First-principles data

- In diffusion in bulk Rh: RPBE (remark: the same calculation in r2SCAN missed its lab check) activation enthalpy of diffusion, including any defect formation enthalpy 3.17 eV
- Cl diffusion along the Σ13 (431)[-111] symmetric tilt grain boundary in bcc Mo: RPBE (remark: the same calculation in r2SCAN missed its lab check) activation energy Q for diffusion parallel to [-111], incl. any defect formation 0.75 eV, activation energy Q for diffusion parallel to [2-57], incl. any defect formation 2.27 eV, change in diffusion activation energy from bulk to boundary (direction of lowest activation energy) -2.25 eV, minimum Q_gb plus segregation energy, relative to lattice diffusion -3.65 eV
- migration of cobalt in the plane of the coincidence interface between Cu(111) and the N-terminated (111) face of TiN, 4:3 coincidence cell, rotation angle 30°, TiN strained by -2.4% and -2.4%: r²SCAN (remark: this method missed its lab check; an idealized interface) activation energy Q for diffusion parallel to [-101], incl. any defect formation 1.07 eV, activation energy Q for diffusion parallel to [1-21], incl. any defect formation 1.07 eV, change in diffusion activation energy from bulk to boundary (direction of lowest activation energy) -0.92 eV, minimum Q_gb plus segregation energy, relative to lattice diffusion -1.20 eV
- H diffusion along the coincidence interface of Ru(0001) with β-Si3N4(0001), 25:3 coincidence cell, rotation angle 30°, Si3N4 strained by 2.6% and 2.6%: PBEsol (remark: the same calculation in r2SCAN missed its lab check; an idealized interface) activation energy Q for diffusion parallel to [2-1-10], incl. any defect formation 0.92 eV, activation energy Q for diffusion parallel to [01-10], incl. any defect formation 0.92 eV, change in diffusion activation energy from bulk to boundary (direction of lowest activation energy) 0.33 eV, minimum Q_gb plus segregation energy, relative to lattice diffusion -0.30 eV
- Al diffusion in bulk Ru: RPBE (remark: the same calculation in r2SCAN missed its lab check) activation enthalpy of diffusion, including any defect formation enthalpy 4.43 eV
- Mg diffusion in fcc Cu (bulk): RPBE (remark: the same calculation in r2SCAN missed its lab check) activation enthalpy of diffusion, including any defect formation enthalpy 1.54 eV
- Sn diffusion along the coincident-site Ru(0001)/TiN(111) heterointerface (Ti-terminated TiN), 16:13 coincidence cell, rotation angle 13.9°, TiN strained by 0.3% and 0.3%: RPBE (remark: the same calculation in r2SCAN missed its lab check; an idealized interface) activation energy Q for diffusion parallel to [2-1-10], incl. any defect formation 3.52 eV, activation energy Q for diffusion parallel to [01-10], incl. any defect formation 3.52 eV, change in diffusion activation energy from bulk to boundary (direction of lowest activation energy) -0.92 eV, minimum Q_gb plus segregation energy, relative to lattice diffusion -1.66 eV
- diffusion of Sn along the Σ11 (113)[1-10] symmetric tilt GB in fcc Ir: r²SCAN (remark: this method missed its lab check) activation energy Q for diffusion parallel to [1-10], incl. any defect formation 2.54 eV, activation energy Q for diffusion parallel to [33-2], incl. any defect formation 3.56 eV, change in diffusion activation energy from bulk to boundary (direction of lowest activation energy) -1.34 eV, minimum Q_gb plus segregation energy, relative to lattice diffusion -1.78 eV
- H diffusion along the coincidence interface of Ru(0001) with two sheets of graphene, matched at 13:16 surface cells, rotated by 13.9°, graphene strained by -1% and -1%: r2SCAN+rVV10 (remark: the same calculation in r2SCAN missed its lab check; an idealized interface) activation energy Q for diffusion parallel to [2-1-10], incl. any defect formation 1.03 eV, activation energy Q for diffusion parallel to [01-10], incl. any defect formation 1.03 eV, change in diffusion activation energy from bulk to boundary (direction of lowest activation energy) 0.49 eV, minimum Q_gb plus segregation energy, relative to lattice diffusion -0.01 eV
- Zr diffusion along the coincident-site Mo(110)/TiN(111) heterointerface (Ti-terminated TiN), 14:13 coincidence cell, rotation angle 0.8°, TiN strained by 0.2% and -2.7%: RPBE (remark: the same calculation in r2SCAN missed its lab check; an idealized interface) activation energy Q for diffusion parallel to [-111], incl. any defect formation 3.88 eV, activation energy Q for diffusion parallel to [1-12], incl. any defect formation 3.88 eV, change in diffusion activation energy from bulk to boundary (direction of lowest activation energy) -0.02 eV, minimum Q_gb plus segregation energy, relative to lattice diffusion 0.11 eV
- O diffusion along the coincidence interface of Cu(111) with Si-terminated 3C-SiC(111), 13:9 coincidence cell, rotation angle 13.9°, SiC strained by -1.4% and -1.4%: r²SCAN (remark: this method missed its lab check; an idealized interface) activation energy Q for diffusion parallel to [-101], incl. any defect formation 2.01 eV, activation energy Q for diffusion parallel to [1-21], incl. any defect formation 2.01 eV, change in diffusion activation energy from bulk to boundary (direction of lowest activation energy) 1.42 eV, minimum Q_gb plus segregation energy, relative to lattice diffusion -1.25 eV
- C diffusion along the coincidence interface of Mo(110) with Si-terminated 3C-SiC(111), 6:5 coincidence cell, rotation angle 19.5°, SiC strained by 2.3% and 0.2%: PBEsol (remark: the same calculation in r2SCAN missed its lab check; an idealized interface) activation energy Q for diffusion parallel to [-111], incl. any defect formation 1.22 eV, activation energy Q for diffusion parallel to [1-12], incl. any defect formation 1.87 eV, change in diffusion activation energy from bulk to boundary (direction of lowest activation energy) -0.12 eV, minimum Q_gb plus segregation energy, relative to lattice diffusion -1.67 eV
- H diffusion along the coincidence interface of Mo(110) with N-terminated wurtzite AlN(000-1), 6:5 coincidence cell, rotation angle 19.5°, AlN strained by 1.4% and -0.6%: RPBE (remark: the same calculation in r2SCAN missed its lab check; an idealized interface) activation energy Q for diffusion parallel to [-111], incl. any defect formation 0.67 eV, activation energy Q for diffusion parallel to [1-12], incl. any defect formation 0.67 eV, change in diffusion activation energy from bulk to boundary (direction of lowest activation energy) 0.51 eV, minimum Q_gb plus segregation energy, relative to lattice diffusion -0.01 eV